In the lab, Ni12P5 (I4/m) shows a density of 7.64 g/cm³ (X-ray). Calculations on Ni12P5 [I4/m] with r2SCAN yield a calculated density of 7.79 g/cm^3, an energy above the convex hull of competing phases of -2 meV/atom, an E_coh of 4.77 eV per atom and a total density of states (TDOS) at E_F of 0.55 per eV per atom.
With r2SCAN, we obtain for tetragonal Sc2Ni2In [P4/mbm, no. 127] a calculated density of 6.33 g/cm^3, an energy above the convex hull of competing phases of 14 meV/atom, an E_coh of 4.48 eV per atom and a total density of states (TDOS) at E_F of 0.53 per eV per atom.
With r2SCAN, we obtain for cubic Rh3Pb7 [Im-3m, no. 229] a calculated density of 12.29 g/cm^3, an energy above the convex hull of competing phases of 6 meV/atom, an E_coh of 3.70 eV per atom and a total density of states (TDOS) at E_F of 0.69 per eV per atom.
Calculations on rhombohedral Pb4Bi2Te7 [R-3m, no. 166] with r2SCAN+rVV10 yield a calculated density of 7.92 g/cm^3, an energy above the convex hull of competing phases of 6 meV/atom and an E_coh of 3.09 eV per atom.
With r2SCAN+rVV10, we obtain for monoclinic Cu2HgSiTe2Se2 [C2, no. 5] a calculated density of 6.44 g/cm^3, an energy above the convex hull of competing phases of 31 meV/atom and an E_coh of 3.25 eV per atom.
Calculations on triclinic AuSi29N40 [P1, no. 1] with r2SCAN yield a calculated density of 3.55 g/cm^3, an energy above the convex hull of competing phases of 107 meV/atom and an E_coh of 5.85 eV per atom.